DFT results

At the PBEsol level, the (100) surface of FrCdP (P4/nmm) (11.2 Å film) shows a theoretical energy gap of 0.20 eV.